DFT results

DFT-r2SCAN gives D022 Al3Ti(112) with a flat, clean surface (slab cell with in-plane area A = 110 Å^2) a relaxation of the top interlayer spacing (negative if it contracts) of -0.1 %.